{"formula": "displacement of 2 H2O from aqueous [Co(H2O)6]³⁺ by one C2H6O7P2²⁻ ion to form [Co(C2H6O7P2)(H2O)4]⁺", "case": "ligand, in any protonation state: 1-hydroxyethane-1,1-diphosphonate", "xc": "r2SCAN-D4/SMD//B3LYP-D4 with no outer waters", "remark": "the same calculation in ωB97M-V/SMD missed its lab check; the method's mean absolute error on like measurements is 8.8 log units", "log10 of the stability constant at 25 °C": 28.5}
{"formula": "beta-Si3N4", "sg": "P63/m, #176", "case": "H–vacancy defect pair (H_i–V_N), charge -1, spin 1/2, on the N site with 3 Si at a mean 1.74 Å, about C1 symmetry, nucleus: Si with 1 H at 1.58 Å and 3 N at 1.74 to 1.77 Å, with the most spin", "xc": "PBEsol on HSE06 geometries", "remark": "this charge is never the stable one", "N↑ − N↓ in the atom's Voronoi cell [electrons]": 0.272}
{"formula": "reaction Ru(Me-amd)2(CO)2* → Ru(Me-amd)2(CO)* + CO* on Ru(0001) precovered with 10.1 H per nm²", "case": "1.59 nm² cell, Me-amd: N,N'-dimethylacetamidinate", "xc": "RPBE//rev-vdW-DF2", "remark": "the search may have missed a lower arrangement of the layer; any barrier to entering the layer is left out", "transition-state energy referenced to the vapour-phase reactant [eV]": 0.74}
{"formula": "CH3NC(CH3)NCH2 adsorbed on Ir(111)", "xc": "detailed balance with unit sticking on rev-vdW-DF2", "remark": "this method missed its lab check on binding energies", "lg(k_des/s⁻¹) at T = 200 °C": -14.9, "lg(k_des/s⁻¹) at T = 300 °C": -9.0, "lg(k_des/s⁻¹) at T = 400 °C": -4.8}
{"formula": "gas-phase reaction Al(CH3CH(CH2)CH3)2(N(CH3)2) → Al(CH3CH(CH2)CH2)(CH3CH(CH2)CH3) + HN(CH3)2", "xc": "RPBE//PBE0-D3(BJ)", "remark": "not checked against measurements", "ΔrH(298 K) [kJ/mol]": 147.8}
{"formula": "N DB with three Ga back bonds near the SiO2/GaN interfaces on the polar faces", "case": "0.8 Å into the GaN from interface 2, the N face, (000-1), of GaN against SiO2, total charge +1, reaction: N-H + H on an anion → bare N + H2", "xc": "HSE06", "remark": "one path at one site in one model; not checked against measurements", "reactant-state energy relative to the separated neutral dangling bond, H2 gas molecule and hole at the top of the GaN valence band [eV]": -5.18}
{"formula": "clean molybdenum (110) surface", "case": "reaction FC6H4NH2 → C6H5FN* + H* (by C-H scission), 1.12 nm² of surface per supercell", "xc": "rev-vdW-DF2//r2SCAN+rVV10", "remark": "not checked against measurements", "E(adsorbed products) − E(separated reactants) [eV]": -3.03}
{"formula": "the aqueous cleavage of the Si-Si bond of Si(SiH3)(OH)2-SiH3 (a cluster model of silicon) by water (helped by HF)", "case": "3 further explicit waters, etchant at 1 mol/L, direct path with no adduct", "xc": "PBE0-D3(BJ)/SMD//B3LYP-D4", "remark": "this method missed its lab check; the change with temperature is unreliable", "log10 of the per-bond transition state theory rate in s⁻¹ at 80 °C in 1 M etchant": -3.0}